DFT results

Compound & Case & Functional & Remark & Result \\
\hline
substitutional carbon defect (C_Si) near the SiO$_{2}$-on-SiC interface (4H polytype, (11$\bar{2}$0) plane) & 3.8 Å into the 4H-SiC from interface 1, at a site bonded to 4 C, Fermi level at the VBM of 4H-SiC, against graphite and Si & hybrid DFT (HSE06) & one site in one model; not checked against measurements & formation energy of the defect with charge q = 0 3.87 eV \\
substitutional Ga on an Al site near the amorphous Al$_{2}$O$_{3}$/amorphous InGa$_{3}$Zn$_{2}$O$_{8}$ interface & 2.0 Å into the amorphous Al2O3 from interface 2, at a site bonded to 4 O, Fermi level at the VBM of amorphous InGa3Zn2O8, against α-Ga and fcc Al & DFT (r2SCAN) & one site in one model; not checked against measurements & formation energy of the defect with charge q = +1 2.85 eV; formation energy of the defect with charge q = 0 2.98 eV \\
Zr(CH3CH(CH2)CH3)Br3 adsorbed on Al-terminated D023-ZrAl3(110) & - & r²SCAN+rVV10//rev-vdW-DF2 & the same calculation in rev-vdW-DF2 missed its lab check & energy of formation from Zr(s), HBr(g), CH$_{4}$(g) and H$_{2}$(g) -4.27 eV \\
near-interface In_As in the HfO$_{2}$/In-terminated InAs(001) system & 8.2 Å into the InAs from interface 1, the upper cation-terminated (001) face of InAs against HfO2, at a site bonded to 4 In, Fermi level at the VBM of InAs, against tetragonal In and grey As & HISS & one site in one model; includes a wider rearrangement of the stack; a hybrid's energy for a metal is a doubtful reference; not checked against measurements & formation energy of the defect with charge q = +3 2.56 eV \\
interstitial H near the interface of amorphous HfO2 on monolayer WSe2 & 0.3 Å into the monolayer WSe2 from interface 2, bonded to 1 O at charge +1, bonded to 1 Se at charge -1, Fermi level at the VBM of monolayer WSe2, against H2 molecules & HISS & one site in one model; includes a wider rearrangement of the stack; the defect moves or rebonds away from this site; its depth differs with its charge; not checked against measurements & formation energy of the defect with charge q = +1 -1.79 eV \\
Mo(cyclo[CCHCHCHCH])Cp adsorbed on Mo/Si-terminated tetragonal MoSi2(110) & - & optB88-vdW//rev-vdW-DF2 & the same calculation in rev-vdW-DF2 missed its lab check; an adsorbate's ring lies on the surface, and has nearly left its metal & formation energy relative to Mo(s), CH$_{4}$(g) and H$_{2}$(g) 9.82 eV \\
adsorbed CH$_{3}$N(CH$_{2}$)CH$_{2}$CH$_{2}$N(CH$_{3}$)CH$_{3}$ on CoAl(110) (mixed Al/Co termination, AlCl precoverage 4.4 nm⁻²) & cell cross-section 0.91 nm^2 & RPBE//rev-vdW-DF2 & the same calculation in rev-vdW-DF2 missed its lab check on clean surfaces & ΔE$_{form}$ with CH$_{4}$, NH$_{3}$ and H$_{2}$ gases as the energy reference 8.14 eV; change in E$_{ads}$ with respect to the pristine surface (positive = less strongly bound) 0.32 eV \\
CH$_{3}$CCH$_{2}$ on the Al-terminated (10$\bar{1}$1) surface of Ni$_{2}$Al$_{3}$ & - & rev-vdW-DF2 & this method missed its lab check & formation energy with CH$_{4}$(g) and H$_{2}$(g) as reference states 2.12 eV \\
SiHI$_{2}$ adsorbed at Co/Si-terminated CoSi(100) with 3.2 nm⁻² of pre-adsorbed Me-amd & 1.56 nm² cell, Me-amd: N,N'-dimethylacetamidinate & r²SCAN+rVV10//rev-vdW-DF2 & the same calculation in rev-vdW-DF2 missed its lab check on clean surfaces; the layer has a lower arrangement that the search missed; the slab's lower magnetic state isn't used & ΔE$_{form}$ with HI, SiH$_{4}$ and H$_{2}$ gases as the energy reference -2.67 eV \\
silicon vacancy near the interface of HfO$_{2}$/SiO$_{2}$ on the (001) surface of Si & interface 1, SiO$_{2}$ against the upper (001) face of Si, 1.7 Å into the Si, site bonded to 4 Si, Fermi level set to the Si valence-band maximum, relative to Si & HISS & one site in one model; the defect moves or rebonds away from this site; not checked against measurements & formation energy of the defect with charge q = +2 3.22 eV \\
SiI$_{2}$N(C(CH$_{3}$)(NCH(CH$_{3}$)$_{2}$))(CH(CH$_{3}$)$_{2}$) adsorbed at the CoSi$_{2}$(110) facet with mixed cobalt and silicon termination & - & RPBE//rev-vdW-DF2 & the same calculation in rev-vdW-DF2 missed its lab check & formation energy relative to CH$_{4}$(g), NH$_{3}$(g), SiH$_{4}$(g), HI(g) and H$_{2}$(g) 7.24 eV \\
Si monovacancy near the interface between Al$_{2}$O$_{3}$ and Si(001) & 3.0 Å into the Si from interface 2, the lower (001) face of Si against Al2O3, at a site bonded to 4 Si, Fermi level at the VBM of Si, against Si & DFT (r2SCAN) & one site in one model; includes a wider rearrangement of the stack; not checked against measurements & formation energy of the defect with charge q = -2 5.12 eV \\
Sb on Si's site near the interface of pseudomorphic Si0.75Ge0.25 on Si(001) & 2.1 Å into the Si0.75Ge0.25 from interface 1, at a site bonded to 4 Si, Fermi level at the VBM of Si0.75Ge0.25, against rhombohedral Sb and Si & HISS & one site in one model; not checked against measurements & formation energy of the defect with charge q = +1 0.06 eV \\
AlClI adsorbed on the Al/Cu-terminated (101) surface of θ-CuAl$_{2}$ & - & RPBE//rev-vdW-DF2 & the same calculation in rev-vdW-DF2 missed its lab check & energy of formation from Al(s), HCl(g), HI(g) and H$_{2}$(g) -2.44 eV \\
Ni(CH$_{3}$NC(CH$_{3}$)NCH$_{2}$) adsorbed on Al-terminated NiAl(100) & - & r²SCAN+rVV10//rev-vdW-DF2 & the same calculation in rev-vdW-DF2 missed its lab check & energy of formation from Ni(s), CH$_{4}$(g), NH$_{3}$(g) and H$_{2}$(g) 2.59 eV \\
atomic Al adsorbed on Al/Cu-terminated η2-CuAl(001) (axes b < c < a) & - & RPBE//rev-vdW-DF2 & the same calculation in rev-vdW-DF2 missed its lab check & E$_{f}$ vs. bulk Al 0.23 eV \\
adsorbed CH$_{3}$O on Al/Ru-terminated RuAl(110) & - & rev-vdW-DF2 & this method missed its lab check & ΔE$_{form}$ with CH$_{4}$, H$_{2}$O and H$_{2}$ gases as the energy reference 0.15 eV \\
V_Ga near the interface of HfO$_{2}$ with the (0001) face of GaN & 4.2 Å into the GaN from interface 2, the N face, (000-1), of GaN against HfO2, at a site bonded to 4 N, Fermi level at the VBM of GaN, against α-Ga & HISS & one site in one model; the defect moves or rebonds away from this site; includes a wider rearrangement of the stack; a hybrid's energy for a metal is a doubtful reference; not checked against measurements & formation energy of the defect with charge q = +3 3.07 eV \\
gallium vacancy in the vicinity of the interface between a pseudomorphic Al$_{0.5}$Ga$_{0.5}$N layer and GaN(0001) & 1.6 Å into the GaN from interface 2, the N face, (000-1), of GaN against Al0.5Ga0.5N, at a site bonded to 4 N, Fermi level at the VBM of GaN, against α-Ga & HISS & one site in one model; the defect moves or rebonds away from this site; not converged with the cell's size; a hybrid's energy for a metal is a doubtful reference; not checked against measurements & formation energy of the defect with charge q = +3 4.95 eV \\
La on Si's site near the interface of SiO2 on Si(001) (model 3) & 2.0 Å into the amorphous SiO2 from interface 2, at a site bonded to 4 O, Fermi level at the VBM of Si, against double hcp La and Si & hybrid DFT (HSE06) & one site in one model; a hybrid's energy for a metal is a doubtful reference; not checked against measurements & formation energy of the defect with charge q = -1 0.66 eV \\
O interstitial near the interfaces of Hf$_{0.5}$Zr$_{0.5}$O$_{2}$ on SiO$_{2}$ on Si(001) & 0.1 Å into the Si from interface 4, the lower (001) face of Si against SiO2, bonded to 2 Si at charge 0, bonded to 2 Si at charge -2, Fermi level at the VBM of Si, against O2 molecules & DFT (r2SCAN) & one site in one model; the defect moves or rebonds away from this site; not checked against measurements & formation energy of the defect with charge q = 0 -4.38 eV \\
Zr(MeCp)2(CH3) adsorbed on Si-terminated ZrSi2(021) (axes c < a < b) & - & r²SCAN+rVV10//rev-vdW-DF2 & the same calculation in rev-vdW-DF2 missed its lab check & formation energy relative to Zr(s), CH$_{4}$(g) and H$_{2}$(g) 10.94 eV \\
CH2 adsorbed on Mo(110) precovered with 2.7 CH2CHCH2 per nm² & 1.12 nm² cell & rev-vdW-DF2 & this method missed its lab check on clean surfaces & formation energy with CH$_{4}$(g) and H$_{2}$(g) as reference states 0.18 eV; change in E$_{ads}$ with respect to the pristine surface (positive = less strongly bound) -0.06 eV \\
Ir(cyclo[CCHCHCHCH])(C$_{2}$H$_{4}$)$_{2}$ on Ir(100) & - & rev-vdW-DF2 & this method missed its lab check; an adsorbate's ring lies on the surface, and has nearly left its metal & formation energy relative to Ir(s), CH$_{4}$(g) and H$_{2}$(g) 6.35 eV \\